First-principles data

With SevenNet-0 (machine-learned potential), we obtain for thortveitite-type Mg2As2O7 (C2/m) (-2% biaxial strain in the (001) plane) a strain energy per atom of 4.417 meV/atom and a mean in-plane stress (negative in compression) of -2.962 GPa.
With DFT (r2SCAN), we obtain for Cs2PtC2 (P-3m1) (-2.25% biaxial strain in the (10-10) plane) (remark: doubtful) a hole eff. mass (directional harmonic avg.) of 0.304 mₑ.